First-principles data

tetragonal AlB4N5 in I-4m2, tetragonal (-1% uniaxial strain along [110]) was studied in r2SCAN, where its unit-cell edge length a equals 2.637 Å, its cell length c equals 19.19 Å, its D_calc equals 3.490 g/cc, its mean nearest-neighbour (NN) spacing equals 1.611 Å, its distance from nitrogen to the closest atom in its first coordination shell equals 1.587 Å and its maximum distance from N to its first-shell neighbors equals 1.595 Å.
Within r2SCAN, rhombohedral SiSn in R-3m, rhombohedral is found to have a unit-cell edge length a of 4.254 Å, a cell length c of 41.66 Å, a D_calc of 4.480 g/cc and a mean nearest-neighbour (NN) spacing of 2.541 Å.